ScIn2Al3Mg3O12 in No. 8 was studied in HSE06 (remark: doubtful: it includes the strain energy of another functional's geometry), where its energy of mixing from InAlMgO4 and ScAlMgO4 in the R3m structure equals 9.433 meV/atom.